Simulation summary

α-cristobalite SiO2(101) with OSiMe3 and OH coverages of 2.4 and 2.4 nm⁻², F atom (in C5H2F6O2; bonded to C; one of 6 alike) of reacted hexafluoroacetylacetone (enol) (turned into C6H5F6O2 (with CH3 from the slab, on Si)), surface coverage 0.61 nm⁻² / r2SCAN ΔSCF on r2SCAN+rVV10 geometries (remark: its lab check passed, but had no case like this; one of several forms of this termination; other products may be lower) / F 1s core ionization energy (relative to the vacuum level of the surface with no adsorbate, calibrated using one experimental peak) 693.02 eV